Computed values

* amorphous InGaZnO4, H atom (neighbours In at 1.79 Å (which has 4 O), Zn at 1.99 Å (4 O); nearest O at 2.77 and 2.79 Å) at interstitial H (charge -1; as H on metal; nearest metals In at 1.8 Å, Zn at 2.0 Å, Ga at 2.9 Å, Ga at 3.0 Å and Ga at 3.2 Å): LAK on r2SCAN geometries (remark: such values missed their lab check, which had only other elements; a learned potential made the glass; usually not the lowest form at this charge; includes a lasting rearrangement of the glass) quadrupolar coupling C_Q(²H) 0.062 MHz, quadrupole asymmetry parameter η 0.10